{"compound": "La₆In₈ICl", "space_group": "I4/m", "method": "LDA", "D(E) averaged from about 0.4 eV below to about 0.4 eV above E_F [states/eV per atom]": 0.442}
{"compound": "(110)-oriented Heusler TiRu₂Al surface", "space_group": "Fm-3m", "system": "12.8 Å slab", "method": "PBEsol", "D(E) averaged from about 0.2 eV below to about 0.2 eV above E_F [states/eV per atom]": 0.718}
{"compound": "Ba₂Mn₂Bi₂O", "space_group": "P6₃/mmc", "method": "RPBE", "remark": "not the ground state", "D(E) averaged from about 0.4 eV below to about 0.4 eV above E_F [states/eV per atom]": 0.306, "spin polarization near the Fermi level [%]": -27.66, "maximum atom-resolved spin moment [Bohr magnetons]": 4.522}
{"compound": "HfTa₃C₄", "space_group": "Pm-3m", "system": "B-on-C substitution (B_C) (next to 2 Hf and 4 Ta), substituted fraction x = 1/16", "method": "r2SCAN", "remark": "doubtful", "D(E) averaged from about 0.4 eV below to about 0.4 eV above E_F [states/eV per atom]": 0.288}
{"compound": "(010)-oriented ZrTiSi₂ surface", "space_group": "P2₁/m", "system": "7.4 Å slab", "method": "PBEsol", "E_surf [J/m^2]": 2.1}
{"compound": "Pb₂SeTe", "space_group": "P4/mmm", "method": "LDA", "cell volume per atom [Å³/atom]": 30}
{"compound": "Al₆PAs₂Sb₃", "space_group": "Pm", "method": "PBE", "formation energy per atom [eV per atom]": -0.3}
{"compound": "In2NAs", "space_group": "P3m1", "system": "(11-20) surface, 3.9 Å film", "method": "PBEsol", "average nearest-neighbor distance [Å]": 2.179, "separation of the film's two opposite outermost atomic planes [Å]": 3.205, "separation of the closest pair of atoms [Å]": 2.044}